{"compound": "freestanding (101)-oriented Hf0.5Zr0.5O2 thin film 6 cation layers thick, cut from the ferroelectric orthorhombic Pca2_1 phase", "system": "polarization along the c axis, alternating Hf/Zr layers, per 37 Å² surface cell: 3 adsorbed H2O per side, 1 H⁺ moved from the positive to the negative side", "method": "r²SCAN on r²SCAN+rVV10 geometries", "remark": "not checked against measurements; the bare film is only metastable", "reaction energy per cell of the bare film taking up H2O (negative when exothermic) [eV]": -9.248}